DFT results

r2SCAN+rVV10 run on (CN)_S in free-standing monolayer 2H-WS2 (remark: not checked against measurements) finished: formation energy when neutral (from graphite, N2 gas and α-S) = 3.77 eV
HSE06 run on W on Mo's site beside an adatom of H in free-standing monolayer 2H-MoS2 (remark: not checked against measurements) finished: formation energy when neutral (from bcc W, H2 gas and bcc Mo) = 1.76 eV
r2SCAN+rVV10 run on Br substitutional at the Se site of freestanding single-layer 2H-WSe2 (remark: not checked against measurements) finished: formation energy when neutral (from solid Br and solid Se) = 1.84 eV